crystal & system & method & remark & work function [eV] \\
\hline
GeTiTe₃ & freestanding sheet & HSE06 & doubtful: a missing or small moment may come from starting with too little spin, or none & 4.35 \\